DFT results

Ga2NAs (space group P3m1), under uniaxial strain of +2% in the [11-20] direction by MACE-MPA-0 (machine-learned potential) → cell volume per atom 17.5 Å³ per atom
Ca2BeF6 (space group Immm) by PBEsol → cell volume per atom 11.9 Å³ per atom